First-principles data

At the r²SCAN level, LiGaSiO4 [I212121] shows a crystal density of 3.79 g/cm^3, a formation energy with respect to competing phases of 46 meV atom⁻¹ and a cohesion energy of 5.47 eV atom⁻¹.
At the r²SCAN level, hexagonal YRhBi [P-62m, no. 189] shows a crystal density of 9.97 g/cm^3, a cohesion energy of 4.77 eV atom⁻¹ and a total density of states (TDOS) at EF of 0.51 per eV per atom.